monoclinic HfO2 [P2_1/c], complex formed by Lu on the Hf site and Al on the Hf site
functional: hybrid DFT (HSE06)
remark: the host may rearrange around Al_Hf–Lu_Hf(0)
net spin magnetic moment ms at defect charge 0: 0 μ_B